Simulation summary

melt-quenched amorphous InGaZnO4 (quench rate 3 K/ps), O atom (bonded to 2 In and 2 Zn; 3.68 Å from the defect) at an O vacancy holding two H (charge 0; as two H on metals; the missing O was bonded to 2 In and 1 Ga; nearest metals Ga at 1.9 Å, In at 2.0 Å, In at 2.5 Å, Zn at 3.1 Å and Ga at 3.4 Å) / HSE06 on r2SCAN geometries (remark: such values missed their lab check; a learned potential made the glass) / ¹⁷O QCC (C_Q) -1.70 MHz